Computed values

compound & space group & system & theory & remark & E_vac − EF [eV] \\
\hline
Bi2Te3 & - & Sb substituting for Te (6-fold site) in a sheet, 1 in 21 & WC & - & 5.3 \\
(112̄0) hexagonal ordered Cd₀.₅Zn₀.₅ surface & P6̄m2 & 5.8-Å-thick slab & PBE & - & 3.8 \\
CoPd & - & (001) film, around 9 Å thick, {311} surface in the parent cubic setting, substitutional Rh on the outermost Pd sites & PBEsol & - & 4.9 \\
Fe2STe & - & sheet & WC & doubtful & 4.9 \\
(100) orthorhombic BaSi surface & Cmcm & 7.4-Å-thick slab & BLYP & - & 1.5 \\
ordered Ta₀.₅Nb₀.₅C & - & (110) film, around 11 Å thick, {100} surface in the parent cubic setting, substitutional Ti on the outermost Nb sites & PW91 & - & 3.6 \\
monoclinic HfVS₄ & P2/c & sheet, 2-layer stack & PBE+D3(BJ) & - & 5.8 \\
PbSi3C3Sn & - & sheet & PBEsol & doubtful & 4.2 \\